Calculated properties

With MACE-MPA-0 (machine-learned potential), we obtain for WAg2Co (Cmcm) a formation energy per atom of 0.61 eV per atom.
With DD-RSH-CAM, we obtain for Cs4Rb4ZnHgBi4 (C2/m) (at 1.5 GPa) a calculated smallest direct gap of 1.530 eV.
With r²SCAN, we obtain for Cu3GeTe4 (I-42m) a formation energy per atom of -0.14 eV per atom.
Calculations on YV2Ru3 (P4/mmm) (at 12 GPa) with GGA-PBEsol yield an atomic volume of 14.3 Å3/atom.
Calculations on tetragonal GaPt₂CaSi (No. 129) with GGA-PBEsol yield a minimum optical phonon frequency ω_min at the Γ point (imaginary modes negative) of 54.03 cm-1.
Calculations on GaAlPSb (Pmc21) with SCAN (remark: doubtful: it includes the strain energy of another functional's geometry) yield a formation energy per atom of -0.32 eV per atom.
Calculations on orthorhombic CTe₂ (No. 60) with r²SCAN+D3(BJ) yield an atomic volume of 34.9 Å3/atom.
Calculations on tetragonal MnLaGe (No. 129) with LDA yield a magnetic moment of 0.51 μB per atom.
With HISS+SOC, we obtain for tetragonal GaAsS₄ (No. 82) (on the lattice of InAsS4) a calculated E_gap of 3.85 eV.
Calculations on trigonal PtNiBa₂O₆ (No. 156) with r²SCAN (remark: doubtful) yield a hole effective mass mh* harmonically averaged over directions of 2.539 mₑ.
Calculations on orthorhombic PbSi₇C₂ (No. 44) with rMS-RPBEl yield a formation energy per atom of 0.36 eV per atom.
Calculations on tetragonal Al₄CuNi₅ (No. 123) with r²SCAN yield a formation energy per atom of -0.54 eV per atom.
With LDA, we obtain for trigonal Ni₂PbCl₆ (No. 162) a magnetic moment of 0.44 μB per atom.
With r²SCAN, we obtain for hexagonal KIBr₂ (No. 194) an elastic constant C44 of -0.42 GPa.
Calculations on TaCo6Ti5 (Cmmm) (at 20 GPa) with WC yield a calculated E_gap of 0.00 eV.
Calculations on Nb4Al3 (P6/mmm) with HSE12 yield an atomic volume of 16.4 Å3/atom.
Calculations on trigonal Bi₂CN₂O₂ (No. 164) with r²SCAN0 yield a calculated E_gap of 3.75 eV.
Calculations on rhombohedral SnSi₇C₃Ge₅ (No. 160) with r²SCAN yield an a of 3.678 angstrom, a cell length c of 72.74 angstrom, a crystal density of 4.178 g/cm³, a nearest-neighbor distance averaged over all atoms of 2.138 angstrom, a minimum distance from Si to its nearest neighbors of 1.889 angstrom and a maximum first-shell bond length around silicon of 2.376 angstrom.
With LDA, we obtain for tetragonal Cu₄Au₄Ge (No. 139) an atomic volume of 14.3 Å3/atom.
Calculations on Na2AuCoO4 (Pm) (at 4 GPa) with DD-r²SCANH yield a calculated E_gap of 3.80 eV.
With WC, we obtain for orthorhombic ordered NiGe₀.₅Si₀.₅ (No. 26) (+1.6% uniaxial strain along [100]) (remark: doubtful: the k-mesh, or the interpolation on it, may be too coarse) a density of states N(E) averaged over approximately EF ± 0.2 eV of 0.282 states/eV per atom.
Calculations on Cu2ZnCdGa2S6 (P1) (-1.2% biaxial strain in the (001) plane) with DD-RSH-CAM yield a calculated smallest direct gap of 2.263 eV.
With GFN1-xTB (tight binding), we obtain for tetragonal AlGa₂As₃ (No. 119) (-1.2% biaxial strain in the (001) plane) (remark: without LO-TO splitting) an ω_max(Γ) of 343 cm-1.
With HSE06, we obtain for trigonal MoGeO₂ (No. 156) (remark: doubtful: it includes the strain energy of another functional's geometry) a formation energy per atom of -1.10 eV per atom.